SiO<sub>2</sub> on biaxially strained Si<sub>0.75</sub>Ge<sub>0.25</sub>(001) (in-plane lattice constant of Si), Si dangling bond (backed by two Si and one Ge, a centre of the Pb family) near the interface, depth in Si<sub>0.75</sub>Ge<sub>0.25</sub> = 0.9 Å, relative to interface 1 by HSE06 (remark: one site in one model; this method failed its lab check on Si and SiC) -> vertical charge transition level above the Si<sub>0.75</sub>Ge<sub>0.25</sub> VBM (charge 0 → -1) 1.00 eV, reorganization energy in the final charge state, q = 0 → -1 0.44 eV, vertical charge transition level above the Si<sub>0.75</sub>Ge<sub>0.25</sub> VBM (charge -1 → 0) 0.12 eV, reorganization energy in the final charge state, q = -1 → 0 0.44 eV, ΔQ (0/-1) 3.3 amu^½ Å
a Si vacancy near the interface of pseudomorphic Si0.75Ge0.25 on Si(001), 7.6 Å into the Si0.75Ge0.25 from interface 1, at a site bonded to 1 Ge + 3 Si by HSE06 (remark: one site in one model; this method missed its lab check) -> vertical charge transition level above the Si<sub>0.75</sub>Ge<sub>0.25</sub> VBM (charge 0 → -1) 0.72 eV, reorganization energy in the final charge state, q = 0 → -1 0.15 eV, vertical charge transition level above the Si<sub>0.75</sub>Ge<sub>0.25</sub> VBM (charge -1 → 0) 0.38 eV, reorganization energy in the final charge state, q = -1 → 0 0.19 eV, ΔQ (0/-1) 3.3 amu^½ Å